Computed values

At the RPBE//r2SCAN+rVV10 level, the reaction Hf(NMe2)4 → Hf(NMe2)3* + NMe2* (dissociative adsorption) on clean (101̄0) surface of AlN (in-plane supercell area 0.93 nm²) (remark: r2SCAN+rVV10 missed its lab check on barriers; a barrierless path may exist; a higher saddle may lie on the way; a lower path may exist; crowded by its periodic images; the saddle covers only a later part of the step) shows a reaction barrier referenced to the starting point of the path of 0.12 eV, a TS energy vs. separated reactants of -1.64 eV and a reverse activation energy of 0.17 eV.
According to r²SCAN, an In atom (with a share of the trapped electrons; neighbours O at 2.10, 2.21, 2.22 and 2.24 Å; nearest metal In at 2.80 Å; 4.08 Å from the defect) at interstitial H (charge -1; as a hydroxyl; nearest metals Ga at 2.4 Å, Ga at 2.5 Å, Zn at 2.5 Å, Ga at 2.6 Å and In at 2.7 Å) in amorphous InGaZnO4 (cooled at 3 K/ps) (remark: a learned potential made the glass; metals trap two of the electrons, and in HSE06 such forms are almost never as stable as charge +1; includes a lasting rearrangement of the glass) has a defect-induced increase in the s-electron population of the atom's sphere of 0.14.
At the r2SCAN with semicore states level, an In atom (bonded to 6 O at 2.12 to 2.63 Å) in a-InGaZnO (In:Ga:Zn = 2:2:1) (quenched, defect-free, sample ID 6) (remark: such values missed their lab check, which had only other elements; a learned potential made the glass; the sign means little, as η is near 1) shows a C_Q(¹¹⁵In) of 228 MHz.
According to one-shot HSE06 on r2SCAN+rVV10 orbitals and geometries, a vacuum-separated Hf₀.₅Zr₀.₅O₂ (112) slab containing 8 cation planes and constructed from the tetragonal structure (space group P42/nmc) (planes indexed in a 3.6 × 3.6 × 5.2 Å lattice, alternating hafnium and zirconium planes, 2 F replacing oxygen at each of 2 site(s) per 37 Å² per face) (remark: not checked against measurements; the k-mesh can miss a band edge) has a mean ionization potential (IP) of the top and bottom surfaces of 10.29 eV, an average electron affinity (EA) of the top and bottom surfaces of 3.96 eV and a calculated energy gap (counting any surface states) of 6.3 eV.
At the r²SCAN level, Zn diffusing interstitially in titanium nitride [#225] shows a Q_Bader(Zn), lowest-energy state of 0.84 e, a magnetic moment of Zn in the lowest-energy state of 0.0 Bohr magnetons, a relaxation volume Ω_rel of the lowest-energy state of 19.0 Å3, a minimum Zn-N distance in the ground state of 1.90 Å and a minimum Zn-Ti distance in the ground state of 2.24 Å.
According to a collision-limit estimate on r2SCAN-D4//PBE0-D3(BJ), the gas-phase reaction [Be(OiPr)2]2 → 2 Be(OiPr)2 (remark: not checked against measurements) has a log10 of an upper bound on the high-pressure rate constant in s⁻¹ at 200 °C of -5.0, a log10 of an upper bound on the high-pressure rate constant in s⁻¹ at 300 °C of -0.3 and a log10 of an upper bound on the high-pressure rate constant in s⁻¹ at 400 °C of 3.0.
According to HSE06+rVV10 on r2SCAN+rVV10 geometries, single Cu atom on unsupported graphene with a six-carbon pore, one hexagon in size, whose 6 pore-edge atoms are substituted by N (remark: the same calculation in r2SCAN+rVV10 missed its lab check) has an E_bind at the most favourable binding site, free-atom reference, positive when bound of 3.32 eV and an energy relative to an adatom on the pristine sheet at its deepest site of -3.07 eV.
At the scalar-relativistic r2SCAN level, an isolated neutral Sc–Os atom pair (most stable electronic state found) shows a highest occupied molecular orbital (HOMO) energy at r = 0.3 Å of -4.12 eV, a highest occupied molecular orbital (HOMO) energy at r = 0.35 Å of -4.84 eV, a highest occupied molecular orbital (HOMO) energy at r = 0.4 Å of -4.62 eV, a highest occupied molecular orbital (HOMO) energy at r = 0.45 Å of -2.53 eV, a highest occupied molecular orbital (HOMO) energy at r = 0.5 Å of -2.03 eV and a highest occupied molecular orbital (HOMO) energy at r = 0.6 Å of -1.92 eV.
At the harmonic transition-state theory on optB88-vdW//rev-vdW-DF2 level, the reaction CH2OH* → CH2* + OH* on Ru(0001) (remark: the same calculation in rev-vdW-DF2 missed its lab check on barriers) shows a 200 °C forward rate constant, log10(k/s⁻¹) of 8.7, a 300 °C forward rate constant, log10(k/s⁻¹) of 9.5, a 400 °C forward rate constant, log10(k/s⁻¹) of 10.1 and a log10 of the reverse rate constant in s⁻¹ at 300 °C, per site at unit coverages of 0.6.
At the ωB97M-V//ωB97X-D3(BJ) level, gaseous ZnH(hmds) (name: (bis(trimethylsilyl)amido)hydridozinc) (remark: the ion is at best metastable) shows a Zn 4s character of the excess-electron orbital in the relaxed anion of 39 %, a H 1s character of the excess-electron orbital in the relaxed anion of 19 %, a N 2p character of the excess-electron orbital in the relaxed anion of 5 %, an added-electron orbital character not attributable to occupied free-atom shells (geometry-optimized anion) of 31 % and an excess-electron orbital RMS radius (optimised anion) of 2.2 Å.
According to PBE0-D3(BJ)//ωB97X-D3(BJ), the gas-phase ion-pair process e⁻ + AsO(OH) → AsO⁺ + OH⁻ + e⁻ (remark: not checked against measurements) has a thermochemical threshold E_th(0 K) of 10.78 eV.
At the r²SCAN level, missing oxygen atom in amorphous In-Ga-Zn oxide with In, Ga and Zn in the atomic ratio 1:1:4 (sample #6 (156 atoms), Fermi level at the CBM, relative to ½O₂) (remark: a learned potential made the glass; not checked against measurements) shows a ΔE_f of the most stable configuration among the sites, q = +2 of 2.08 eV and a ΔE_f of the most stable configuration among the sites, q = 0 of 3.03 eV.
At the scalar-relativistic r2SCAN level, an isolated pair of neutral Kr and In atoms (lowest electronic state found, spin-unrestricted) shows a N_α − N_β at R = 1.3 Å of 1, a N_α − N_β at R = 1.4 Å of 1, a N_α − N_β at R = 1.5 Å of 1, a N_α − N_β at R = 1.6 Å of 1, a N_α − N_β at R = 1.8 Å of 1 and a N_α − N_β at R = 2 Å of 1.
At the rev-vdW-DF2 on r2SCAN+rVV10 geometries level, one N2 molecule in ZrO₂ in non-crystalline form (at one cell's limiting aperture, a ring window of 6 Zr and 6 O atoms, centered 1.32 Å from the closest atom of the undeformed glass, nearest contact N–O 2.09 Å) (remark: not checked against measurements; a learned potential made the glass; bonds of the glass change; for the intact gas, which may also react with the glass; a lower path may be missing) shows a permeation activation energy E_P (maximum along the most favorable pathway through the glass, measured from the free gas) of 5.21 eV and a diffusion activation energy E_D (maximum along the most favourable pathway through the glass, measured from the most stable site) of 4.04 eV.
At the optB88-vdW//rev-vdW-DF2 level, MoO₃ on the (111) surface of molybdenum (remark: the same calculation in rev-vdW-DF2 missed its lab check) shows an adsorption energy, with more negative values meaning stronger binding of -7.78 eV and a ΔE_f (vs. Mo(s), H₂O(g), H₂(g)) of -5.05 eV.
According to HSE06-D3//r2SCAN+rVV10, MeOH adsorbed on β-Si3N4(0001) with 6.0 F and 6.0 NH per nm² (coverage 0.67 per nm², intact) (remark: not checked against measurements) has an E_ad (negative values indicate attraction to the surface) of -0.48 eV.
At the r2SCAN+rVV10 level, H2 adsorbed on amorphous TiO2 with 4.1 OH per nm², carrying the product of O-H* + Ru(PhEt)(Et-chd) → O-Ru(PhEt)(Et-chd·H)* (1.46 nm² cell) (remark: not checked against measurements; one patch of a glass that a learned potential made; the precursor's own reaction is doubtful) shows an energy of molecular adsorption, with negative values meaning bound of -0.09 eV.
At the ωB97X-D3(BJ) level, gaseous Ga(hfac)⁺ (doublet, cation of: (hexafluoroacetylacetonato)gallium) shows a stockholder (Hirshfeld) charge on Ga of 0.84 e, a Hirshfeld charge on the hexafluoroacetylacetonato ligand of 0.16 e, a Hirshfeld spin density on Ga of 0.84 and a Hirshfeld spin population on the hexafluoroacetylacetonato ligand of 0.16.
According to HSE, Sn on Zn's site in zinc-blende ZnSe [F-43m] has a most positive thermodynamically stable charge state of 2 e and a lowest charge state that is stable of 0.00 e.
According to GGA-PBEsol, the band of the symmetric C-H stretch of CH3 bonded to C (2 modes per cell) at the reacting site after the step O-H* + Hf(MeCp)2Me(OMe) → O-Hf(MeCp)2(OMe)* + CH4 on hydroxyl-covered (0001) face of alpha-Al₂O₃ with 15.3 bridged OH groups/nm² (1.4 nm² per periodic cell) (remark: the product may have lower forms) has an average interatomic distance in the bonds that stretch of 1.105 Å.
At the r2SCAN with semicore states level, an O atom (bonded to 2 In and 2 Zn at 1.91 to 2.36 Å) in amorphous InZnO_x (In/Zn = 1/2) (quenched, defect-free, sample ID 1) (remark: such values missed their lab check; a learned potential made the glass) shows a C_Q(¹⁷O) of 2.27 MHz.
At the B2GP-PLYP-D3(BJ)//ωB97X-D3(BJ) level, the gas-phase ion-pair formation e⁻ + SiF3(OtBu) → SiF2(OtBu)⁺ + F⁻ + e⁻ (remark: not checked against measurements) shows a thermochemical threshold E_th(0 K) of 11.02 eV.
According to rev-vdW-DF2, CCHCHCHCCHCHC* dissociation into CHCHCHC* and CCHCHC* on Rh(111) (remark: this method missed its lab check) has a barrier height from the adsorbed reactant to the transition state of 1.37 eV.
According to ωB97M-V//ωB97X-D3(BJ), bond cleavage in gaseous AlCl₂(OH)⁻ yielding AlCl(OH)⁻ and a neutral Cl atom (remark: not checked against measurements) has an energy of dissociation at 0 K of 3.84 eV.